DFT-PBEsol run on MgWRh6 (P4/mmm), neutral Rh vacancy (site 1 of 2), 32-atom cell, from the pure elements finished: defect formation energy = 2.55 eV
DFT-PBEsol run on SnSi2N4 (Cc, no. 9), neutral vacant Sn site (VSn), 28-atom supercell, referenced to the pure elements finished: defect formation energy = 7.23 eV
SG4 run on AgZn4 (C2/m), neutral Ag vacancy, 30-atom cell, Zn-rich (remark: doubtful: it includes the strain energy of another functional's geometry) finished: defect formation energy = 0.66 eV
r2SCAN+SOC run on Mg3ZnAl3Ge2 (P31m), neutral Al vacancy, 27-atom cell, from the pure elements (remark: doubtful: it includes the strain energy of another functional's geometry) finished: defect formation energy = 0.33 eV
MACE-MPA-0 (machine-learned potential) run on Co11Pd3Ni2 (Pm, no. 6), neutral vacant Ni site (VNi) (next to 10 Co, 1 Ni and 1 Pd), 32-atom supercell, referenced to the pure elements finished: defect formation energy = 1.72 eV
DFT-PBEsol run on Ti6CSb2 (P-62m, no. 189), neutral N in an interstitial position (N_{i}), 27-atom supercell, referenced to the pure elements finished: defect formation energy = -2.05 eV
DFT-HSE06 run on potassium calcium chloride (Cmcm, no. 63), neutral Cu in an interstitial position (Cu_{i}), 30-atom supercell, referenced to the pure elements (remark: doubtful: it includes the strain energy of another functional's geometry) finished: defect formation energy = 4.12 eV
DFT-HSE06 run on K3Ag3Sb2 (R-3m, no. 166), neutral vacant Sb site (VSb), 32-atom supercell, referenced to the pure elements (remark: doubtful: it includes the strain energy of another functional's geometry) finished: defect formation energy = 2.70 eV
MACE-MPA-0 (machine-learned potential) run on MgCdZn6O8 (P3m1, no. 156), neutral Cd-on-Zn antisite defect (CdZn) (site 2 of 2), 32-atom supercell, referenced to the pure elements finished: defect formation energy = 1.14 eV
DFT-r2SCAN run on BeCdZnTe3 (P3m1, no. 156), neutral Te-on-Zn antisite defect (TeZn), 24-atom supercell, referenced to the pure elements finished: defect formation energy = 3.12 eV
DFT-r2SCAN run on Ga5Al2As7 (Imm2, no. 44), neutral vacant Ga site (VGa) (site 1 of 3), 28-atom supercell, referenced to the pure elements finished: defect formation energy = 3.83 eV
DFT-r2SCAN run on Ta4Nb2C3 (P31m, no. 157), neutral Ta-on-Nb antisite defect (TaNb), 27-atom supercell, referenced to the pure elements finished: defect formation energy = -0.16 eV
optB86b-vdW run on InGa5As3Sb3 (Pmm2, no. 25), neutral vacant Ga site (VGa) (site 3 of 5), 24-atom supercell, referenced to the pure elements (remark: doubtful: it includes the strain energy of another functional's geometry) finished: defect formation energy = 1.39 eV
DFT-PBEsol run on rock-salt SrS (Fm-3m), neutral H interstitial, 32-atom cell, S-rich finished: defect formation energy = 1.76 eV
DFT-HSE06 run on Y3Zn2Si4 (C2/m), neutral Y-on-Zn antisite, 27-atom cell, from the pure elements (remark: doubtful: it includes the strain energy of another functional's geometry) finished: defect formation energy = 3.44 eV
optB88-vdW run on Ti6PtTe2 (P-62m), neutral Te vacancy, 27-atom cell, from the pure elements (remark: doubtful: it includes the strain energy of another functional's geometry) finished: defect formation energy = 3.46 eV